Crystal	Space group	System	Functional	Theoretical minimum direct band gap [eV]
Pb3Hg3SeTe5	Pmm2, #25	fixed Cd3Hg3SeTe5 cell	HSE06	1.105